First-principles data

crystal	space group	theory	result
C15H17NO2	P-1	r2SCAN+rVV10	formation energy -0.17 eV/atom
CaAg2Zn	Cmcm	r2SCAN meta-GGA	permittivity at 633 nm (ε1) -17; permittivity at 633 nm (ε2) 9.7
TiMn2C	P4/nmm	r2SCAN meta-GGA	shear modulus 115 GPa; Young's modulus 265 GPa; Poisson ratio 0.16; density 5.83 g/cm³; hydrostatic bulk modulus 128 GPa; universal anisotropy index 0.21
CaLaSn2	Amm2	r2SCAN meta-GGA	elastic constant (C11) 94.5 GPa; elastic constant (C12) 38.8 GPa; elastic constant (C13) 22.0 GPa; elastic constant (C22) 90.3 GPa; elastic constant (C23) 26.6 GPa; elastic constant (C33) 101 GPa
Ba4ZnTiTa2O12	I4_1/amd	r2SCAN shifted to the HSE06 gap	refractive index at long wavelengths 2.13; electronic permittivity 4.54; refractive index at 589 nm 2.19; birefringence at long wavelengths 0.011; birefringence at 589 nm 0.012; Abbe number 27
La2Ru2Sn2N	C2/m	r2SCAN meta-GGA	field gradient Vzz (La) 8.91 ×10²¹ V/m²; field gradient's asymmetry (La) 0.20; quadrupole coupling size (La) 44.4 MHz; highest NQR line (La) 9.47 MHz; field gradient Vzz (Ru) 1.99 ×10²¹ V/m²; field gradient's asymmetry (Ru) 0.21
RbSb2F7	P2_1/c	r2SCAN+rVV10	elastic constant (C46) 2.2 GPa
SrBi2F8	C2/m	r2SCAN shifted to the HSE06 gap	onset of direct absorption at 1 per μm 6.40 eV; calculated onset above band gap 0.56 eV; onset of direct absorption at 10 per μm 6.46 eV; direct absorption at 589 nm 0.00 per μm; efficiency of an ideal solar cell 0.5 μm thick by direct absorption 0.0 %